Compound; Space group; Case; Functional; Remark; Net moment [μB/atom]
tetragonal VMoF6; #123; P4/mmm atomic arrangement with 67% mixed pairs; r2SCAN meta-GGA; -; 0.62
monoclinic MnBPb; #11; parallel spin alignment; HSE06 hybrid DFT; -; 1.23
trigonal CsMnFeCl6; #149; -; HSE12s; not the ground state; 1.11
Cr4SiN3; P63/mmc; on the lattice of Cr4AlN3; GGA-PBEsol; -; 0.81